Calculated properties

When bis(ethylcyclopentadienyl)ruthenium adsorbed on a full inhibitor layer of trichloro(propyl)silane (bound by Si(nPr)Cl3 + H* → SiC3H7Cl2* + HCl; 2.6 per nm²) on non-crystalline Si3N4 with 4.3 surface NH2 and 4.3 surface NH per square nanometer (1.16 nm² of surface per supercell) is calculated with transition-state theory on HSE06-D3(BJ)//r2SCAN+rVV10 (remark: not checked against measurements; one patch of a glass that a learned potential made; the slab has a lower form; with estimated vibrations), the activation energy for molecular desorption from the Arrhenius equation at 250 °C is 0.79 eV, the log10 k_des (k_des in s⁻¹) for desorption of the intact molecule at 150 °C is 8.8, the log10 k_des (k_des in s⁻¹) for desorption of the intact molecule at 250 °C is 10.6 and the log10 k_des (k_des in s⁻¹) for desorption of the intact molecule at 350 °C is 11.8.
We ran transition-state theory on rev-vdW-DF2//r2SCAN+rVV10 on RuO4 adsorbed on a full inhibitor layer of butyltrihydroxysilane (bound by Si(nBu)(OH)3 + H* → SiC4H11O2* + H2O; 2.8 per nm²), less one molecule per cell, on amorphous SiO2 with 4.1 OH/nm² (1.45 nm² of surface per supercell) (remark: not checked against measurements; one patch of a glass that a learned potential made; the slab has a lower form; with estimated vibrations) and found that its activation energy for molecular desorption from the Arrhenius equation at 250 °C is 0.41 eV, its log10 k_des (k_des in s⁻¹) for desorption of the intact molecule at 150 °C is 10.5, its log10 k_des (k_des in s⁻¹) for desorption of the intact molecule at 250 °C is 11.5 and its log10 k_des (k_des in s⁻¹) for desorption of the intact molecule at 350 °C is 12.1.
When bis(tert-butylimido)bis(dimethylamido)molybdenum adsorbed on a full inhibitor layer of aniline (bound by aniline → C6H6N* + ½ H2; 2.0 per nm²), less one molecule per cell, on bare W(110) slab (1.48 nm² of surface per supercell) is calculated with transition-state theory on r2SCAN+rVV10 (remark: not checked against measurements; with estimated vibrations), the activation energy for molecular desorption from the Arrhenius equation at 250 °C is 2.65 eV, the log₁₀ of the Arrhenius prefactor for desorption of the intact molecule, in s⁻¹, at 250 °C is 23.5, the log10 k_des (k_des in s⁻¹) for desorption of the intact molecule at 150 °C is -8.0, the log10 k_des (k_des in s⁻¹) for desorption of the intact molecule at 250 °C is -2.0 and the log10 k_des (k_des in s⁻¹) for desorption of the intact molecule at 350 °C is 2.1.
When (cyclopentadienyl)tris(dimethylamido)hafnium adsorbed on a full inhibitor layer of butanethiol (bound by BuSH + OH* → C4H9S* + H2O; 3.3 per nm²) on amorphous HfO2 with 6.7 OH/nm² (1.19 nm² of surface per supercell) is calculated with transition-state theory on r2SCAN+rVV10 (remark: not checked against measurements; one patch of a glass that a learned potential made; with estimated vibrations), the activation energy for molecular desorption from the Arrhenius equation at 250 °C is 0.73 eV, the log₁₀ of the Arrhenius prefactor for desorption of the intact molecule, in s⁻¹, at 250 °C is 19.1, the log10 k_des (k_des in s⁻¹) for desorption of the intact molecule at 150 °C is 10.4 and the log10 k_des (k_des in s⁻¹) for desorption of the intact molecule at 250 °C is 12.1.
We ran transition-state theory on ωB97M-V//r2SCAN+rVV10 on 1-hexyne adsorbed on amorphous Al2O3 with 7.2 OH/nm² (1.11 nm² of surface per supercell) (remark: not checked against measurements; includes a surface proton's move; one patch of a glass that a learned potential made; the slab has a lower form) and found that its activation energy for molecular desorption from the Arrhenius equation at 250 °C is 0.81 eV, its log10 k_des (k_des in s⁻¹) for desorption of the intact molecule at 150 °C is 7.4, its log10 k_des (k_des in s⁻¹) for desorption of the intact molecule at 250 °C is 9.3, its log10 k_des (k_des in s⁻¹) for desorption of the intact molecule at 350 °C is 10.5 and its log10 k_des (k_des in s⁻¹) for desorption of the intact molecule at 450 °C is 11.4.
When tricarbonyl(trimethylenemethane)ruthenium adsorbed on a full inhibitor layer of bis(dimethylamino)dimethylsilane (bound by SiMe2(NMe2)2 + H* → SiC4H12N* + C2H7N; 2.0 per nm²) on amorphous TiO2 with 4.1 OH per nm² (1.46 nm² cell) is calculated with transition-state theory on optB88-vdW//r2SCAN+rVV10 (remark: not checked against measurements; one patch of a glass that a learned potential made; with estimated vibrations), the activation energy for molecular desorption from the Arrhenius equation at 250 °C is 0.67 eV, the log10 k_des (k_des in s⁻¹) for desorption of the intact molecule at 150 °C is 9.5, the log10 k_des (k_des in s⁻¹) for desorption of the intact molecule at 250 °C is 11.1 and the log10 k_des (k_des in s⁻¹) for desorption of the intact molecule at 350 °C is 12.1.
When tricarbonyl(trimethylenemethane)ruthenium adsorbed on a full inhibitor layer of trimethoxy(propyl)silane (bound by Si(nPr)(OMe)3 + H* → SiC5H13O2* + CH4O; 1.8 per nm²) on H/O/TiN(111) with a full O layer on the next-layer N sites and an H:O ratio of 1:3, H sitting on O (1.62 nm² of surface per supercell) is calculated with transition-state theory on r2SCAN+rVV10 (remark: not checked against measurements; with estimated vibrations), the activation energy for molecular desorption from the Arrhenius equation at 250 °C is 0.53 eV, the log₁₀ of the Arrhenius prefactor for desorption of the intact molecule, in s⁻¹, at 250 °C is 17.6, the log10 k_des (k_des in s⁻¹) for desorption of the intact molecule at 150 °C is 11.2 and the log10 k_des (k_des in s⁻¹) for desorption of the intact molecule at 250 °C is 12.4.
We ran transition-state theory on r2SCAN+rVV10 on HfCl4 adsorbed on a full inhibitor layer of pivalic acid (bound by tBuCOOH → C5H9O2* + ½ H2; 3.8 per nm²) on bare Ru(0001) slab (1.57 nm² of surface per supercell) (remark: not checked against measurements; with estimated vibrations) and found that its activation energy for molecular desorption from the Arrhenius equation at 250 °C is 0.46 eV, its log₁₀ of the Arrhenius prefactor for desorption of the intact molecule, in s⁻¹, at 250 °C is 16.5, its log10 k_des (k_des in s⁻¹) for desorption of the intact molecule at 150 °C is 10.9, its log10 k_des (k_des in s⁻¹) for desorption of the intact molecule at 250 °C is 12.0 and its log10 k_des (k_des in s⁻¹) for desorption of the intact molecule at 350 °C is 12.7.